Pb2TiSnO6 (P4mm) by r²SCAN -> calculated lowest direct bandgap 2.440 eV
ZnSe by GW (G0W0 from PBE) -> calculated band gap 1.85 eV [experiment: band gap = 2.7 eV (bulk)]
TaAuLiCl6 (R3), ε_[1-100] = -2%, uniaxial by rev-vdW-DF2 -> c lattice constant 17.49 Å, density 4.810 g/cm³, average nearest-neighbour interatomic distance 2.421 Å, minimum first-shell coordination distance d_min of Au 2.465 Å, first-shell Au bond distance (max.) 2.516 Å, mean strain normal to the load axis 0.733 %
Zn2CdMg3O6 (P3m1), at 7.5 GPa by PET-OMat-S+D3(BJ) (machine-learned potential) -> average volume per atom 9.8 A^3/atom
Hg3SSeTe (Imm2) by PBE -> calculated band gap 0.00 eV
Ti3NbSi2Ge2 (Pmmm), ε_[001] = +1%, uniaxial by PBEsol -> DOS near EF (about ±0.2 eV) 0.625 states/eV per atom, strain energy Es 0.611 meV atom⁻¹, σ_uniaxial (tensile > 0) 1.272 GPa
Al2NP (R3m), +1% biaxial strain in the (11-20) plane by LDA -> average volume per atom 14.8 A^3/atom
LiC (P-6m2) by PBEsol -> E_form 1.57 eV/atom [experiment: LiC (orthorhombic, Immm): formation enthalpy = -0.154 eV/atom]
Br2Cl3F3 (Cm) by r2SCAN+D4 (remark: doubtful) -> electron band mass 1.00 m0
Fe (I4/mmm), (001) in-plane biaxial strain of +2% by MACE-MPA-0 (machine-learned potential) (remark: doubtful) -> strain energy Es 1.786 meV atom⁻¹, mean in-plane stress σ∥ (positive = tensile) 1.060 GPa
wurtzite ZnS by PBEsol+D3 -> calculated band gap 2.61 eV [experiment: band gap = 3.91 eV (2H, 2 K, gap at Gamma)]
rhombohedral LaAlO3 (R-3c) by MACE-MPA-0 (machine-learned potential) -> E_form -3.47 eV/atom [experiment: formation enthalpy = -3.7185 eV/atom (298 K)]
ZnGe4S5 (I4/mmm) by PBEsol -> average volume per atom 18.5 A^3/atom
In2GaAsSb2 (P3m1) by PET-OMat-S (machine-learned potential) -> average volume per atom 32.1 A^3/atom
laffittite (HgAgAsS3), (001) in-plane biaxial strain of -1% by PBE -> hole effective mass mh* harmonically averaged over directions 1.098 m0, strain energy Es 1.212 meV atom⁻¹, mean in-plane stress σ∥ (positive = tensile) -0.707 GPa
α-quartz GeO2 (P3_221) by PBE0@PBE -> calculated band gap 5.82 eV [experiment: band gap = 6.6 eV (hexagonal, quartz type)]